First-principles data

We ran HSEsol on the (11-20) surface plane of ordered Hg0.5Zn0.5S in P3m1, trigonal (film 3.9 angstroms in thickness) and found that its theoretical smallest valence-to-conduction band gap at the same k-point is 3.227 eV.

Measurements on the (110) surface of GaP (F-43m) find a surface energy of 1.9 J/m² (zinc-blende, (110) face). We ran WC on the (110) surface of zinc-blende GaP in F-43m (3.8 Å film) and found that its surface energy γ is 0.69 J/m².

We ran DFT-PBE on the (101) surface of NiRu in P4/mmm (12.7 Å film) and found that its surface energy γ is 2.03 J/m².

When a (010)-oriented slab of BaSnS2 (~12 Å thick, outermost Ba replaced by Sr) is calculated with DFT-PBE, the theoretical smallest valence-to-conduction band gap at the same k-point is 1.797 eV.